We ran DFT-r2SCAN on Hg substituting for In in AgInSe2 (R-3m) (1 in 7) and found that its unit cell dimension a is 3.971 Å, its average bond length at the dopant site (6 nearest neighbors) is 2.865 Å and its atomic volume change ΔΩ/Ω_0 is -0.279 %. We ran DFT-PBEsol on MnAu5In (P4/mmm) (remark: doubtful) and found that its unit cell dimension a is 3.904 Å, its length of lattice vector c is 8.476 Å and its average nearest-neighbor distance is 2.777 Å. We ran DFT-HSE06 on CaCu2SiSe3Te (Cm) and found that its unit cell dimension a is 8.567 Å, its lattice parameter b is 8.961 Å, its length of lattice vector c is 6.508 Å, its ρ_calc is 4.711 g/cm^3, its average nearest-neighbor distance is 2.421 Å and its average distance between Ca and its 4 nearest neighbours is 2.954 Å. When KAg3ZrSe4 (P-43m) is calculated with DFT-r2SCAN, the unit cell dimension a is 6.488 Å.